First-principles data

Q: What does RPBE give for a vacant O site near the interface of SiO<sub>2</sub> on both polar faces of Al<sub>0.25</sub>Ga<sub>0.75</sub>N (3.0 Å into the amorphous SiO2 from interface 1, the metal face, (0001), of Al0.25Ga0.75N against SiO2, total charge 0, reaction: Si-Si + H2 → Si-H + H-Si) (remark: one path at one site in one model; not checked against measurements)?
A: The forward barrier is 0.68 eV, the reverse barrier is 1.56 eV and the reaction energy (final less initial state) is -0.88 eV.

Task: estimate the DD-RSH-CAM result for As on Zn's site in Zn4SeS3 (P-43m) (an ordered alloy).
Answer: emission width at 300 K (hole capture at charge 0) 0.50 eV

Q: What does r2SCAN meta-GGA give for the substitutional-interstitial Mn-H pair (Mn on the Ir site) in iridium (Fm-3m) (supercell, N<sub>sites</sub> = 108) (remark: not checked against measurements)?
A: The binding energy (of the most stable configuration found, positive if they attract) is 0.165 eV.

Q: What does ωB97M(2) with measured sublimation enthalpies and rev-vdW-DF2's formation energy of the solid give for the reaction MoCl5(g) + 9/2 SiH4(g) → MoSi2(s) + 5/2 SiCl2(g) + 9 H2(g) (remark: the same calculation in ωB97M-V missed its lab check)?
A: The reaction enthalpy at 298 K is -2.53 eV.

Q: What does r2SCAN meta-GGA give for Zr at the Si position adjacent to Ga at the Si position in α-quartz silica (net magnetization 2 μB (q = +1), 1 μB (q = 0), metastable geometry for q = 0) (remark: it has rearranged away from the named sites; the same atoms are lower as another defect; one charge would lose its carrier to a band; such energies were too low in their lab check)?
A: The vertical emission energy if radiative (electron capture at charge +1) is 4.31 eV and the vertical photoionization energy (hole release from charge +1) is 2.30 eV.

Q: What does G0W0@ωB97X-D3(BJ)//ωB97X-D3(BJ) give for gaseous AlHBr (name: bromohydridoaluminium) (remark: not checked against measurements)?
A: The binding energy of occupied level 1 (counted from the highest, with levels of like energy grouped) is 8.5 eV, the binding energy of occupied level 2 (counted from the highest, with levels of like energy grouped) is 11.1 eV, the binding energy of occupied level 3 (counted from the highest, with levels of like energy grouped) is 11.2 eV, the binding energy of occupied level 4 (counted from the highest, with levels of like energy grouped) is 11.8 eV, the binding energy of occupied level 5 (counted from the highest, with levels of like energy grouped) is 12.3 eV and the binding energy of occupied level 6 (counted from the highest, with levels of like energy grouped) is 14.0 eV.

Task: estimate the rev-vdW-DF2 result for the reaction Si3H8* → SiH3SiH2SiH2* + H* on Si-terminated CoSi2(111) precovered with 2.7 Me-amd per nm² (1.49 nm² cell, Me-amd: N,N'-dimethylacetamidinate) (remark: not checked against measurements; the layer rearranges into a lower form than its reference; the layer has a lower arrangement that the search missed).
Answer: reaction energy (each species adsorbed separately) -0.84 eV

Q: What does r2SCAN molecular dynamics give for the recoil ejection of GaCl from the surface of amorphous InGaZnO<sub>4</sub> loaded with 6.0 nm⁻² HCl, starting from the bare surface (kick along the outward normal to the group GaCl as a whole with ligands that it shared with its neighbours, which has 4 Ga-O and 1 Cl-Zn bonds to the surface and whose Ga lies 3.52 Å below the highest atom, 1.16 nm² cell at 0 K, one trajectory after a recoil of 14.28 eV, the departing fragment being the kicked atoms with any ligands that hung on them, less any that have broken away) (remark: may be off, as the trajectory didn't conserve energy well; a learned potential made the glass)?
A: The rise of the departing fragment (at 10.3 fs) is 0.52 Å, the rise of the departing fragment (at 20.8 fs) is 1.01 Å, the rise of the departing fragment (at 32.8 fs) is 1.50 Å, the rise of the departing fragment (at 47.8 fs) is 2.03 Å, the rise of the departing fragment (at 64.3 fs) is 2.51 Å and the rise of the departing fragment (at 83.8 fs) is 3.02 Å.